Calculations on an O vacancy with added Cl near the interface of Al2O3 on As-terminated In0.5Ga0.5As(001) (1.0 Å into the amorphous Al2O3 from interface 1, the upper As-terminated (001) face of In0.5Ga0.5As against Al2O3) with HSE06 (remark: one site in one model; shallow levels aren't counted) yield an equilibrium defect charge state across the full band gap of In0.5Ga0.5As of 1 e.